a-InGaZnO4 obtained at a quenching rate of 270 K ps⁻¹, O atom (bonded to 1 In, 1 Ga and 1 Zn; 3.99 Å from the defect) at an O vacancy holding one H (charge -1; as H on metal; the missing O was bonded to 2 In and 1 Ga; nearest metals Ga at 1.6 Å, In at 2.1 Å, In at 2.7 Å, Ga at 3.5 Å and Ga at 3.6 Å) by LAK on r2SCAN geometries (remark: such values missed their lab check; a learned potential made the glass; it may ionize in a larger cell; metals trap two of the electrons, and in HSE06 such forms are almost never as stable as charge +1) → nuclear quadrupole coupling constant C_Q of ¹⁷O 4.32 MHz